* RhRuBa2Si2 (P-4m2): r2SCAN+rVV10 total magnetic moment per atom 0.12 Bohr magnetons per atom
* Y6C2OS3 (C2/m): r2SCAN Bader partial charge averaged over Y sites 1.82 e, Bader partial charge averaged over C sites -2.36 e, Bader partial charge averaged over O sites -1.55 e, Bader partial charge averaged over S sites -1.54 e
* WNiCa2O6 (P2_1/c): r2SCAN+U Ni spin moment magnitude (with SOC) 1.70 Bohr magnetons
* Ti3MgLa2Ca2O12 (P2_1/c): r2SCAN per-atom electron population of the occupied O(2p) states 5.0, occupied O 2p band center relative to the valence band maximum -2.19 eV
* SrMg6Sn6 (Immm): r2SCAN real part of the dielectric function at 633 nm -1.5, ε″(633 nm) 32
* UCe3K3Te8 (R-3m): r2SCAN+rVV10 V_zz at the K nucleus -0.74 ×10²¹ V/m², (V_xx − V_yy)/V_zz at the K site 0.04, magnitude of the K quadrupole coupling constant 1.07 MHz, maximum potassium nuclear quadrupole resonance (NQR) frequency 0.537 MHz
* La4Pt7 (C222): r2SCAN ⟨V_Bader⟩(La) 20.1 Å³, ⟨V_Bader⟩(Pt) 23.9 Å³
* RbIBr (I4/mmm): r2SCAN+rVV10 enthalpy of formation -1.31 eV atom⁻¹